Q: What does DFT (r2SCAN) give for gamma-MoC (P-6m2)?
A: The compliances at 0 K (S11 + S12) is 1.27 1/TPa, the compliances at 0 K (S13) is -0.23 1/TPa and the compliances at 0 K (S33) is 1.23 1/TPa.

Task: estimate the DFT (r2SCAN) result for AlCNb2 MAX phase.
Answer: compliances at 0 K (S11 + S12) 3.02 1/TPa, compliances at 0 K (S13) -1.17 1/TPa and compliances at 0 K (S33) 4.19 1/TPa

Task: estimate the DFT (r2SCAN) result for alpha-MoSi2 (I4/mmm).
Answer: compliances at 0 K (S11 + S12) 2.04 1/TPa, compliances at 0 K (S13) -0.35 1/TPa and compliances at 0 K (S33) 2.02 1/TPa

Q: What does DFT (r2SCAN) give for HfMoSi (hafnium molybdenum silicide) (Pnma, no. 62)?
A: The compliances at 0 K (S11) is 4.28 1/TPa, the compliances at 0 K (S22) is 5.68 1/TPa, the compliances at 0 K (S33) is 3.16 1/TPa, the compliances at 0 K (S12) is -2.39 1/TPa, the compliances at 0 K (S13) is -0.35 1/TPa and the compliances at 0 K (S23) is -1.24 1/TPa.